a 5-layer stack of BN in Ab Bc Cb Bc Ab stacking (stacking sequence read from the bottom up, capital letters denote anions) was studied in rev-vdW-DF2 (remark: not checked against measurements; this method probably binds layers somewhat too strongly), where its interlayer binding energy (per interface) equals 21.21 meV/Å².

Within r2SCAN+rVV10, an AbA/BcB/CaC/AbA/CaC/BcB-stacked 6-layer WSe2 (stacking sequence read from the bottom up, capital letters denote anions) (remark: not checked against measurements) is found to have an interlayer binding energy (per interface) of 21.93 meV/Å².